First-principles data

Nb_Si in TaSi2(10-12) (Si termination, depth 1.9 Å)
functional: rev-vdW-DF2
height of Nb relative to the top atomic plane of the clean surface: -2.01 angstrom
off-centre displacement of the niobium atom: 0.22 angstrom
Nb–Ta NN distance: 2.64 angstrom
Nb–Si NN distance: 2.68 angstrom
partial charge on Nb from Bader analysis: 0.51 e
max. host atom displacement: 0.20 angstrom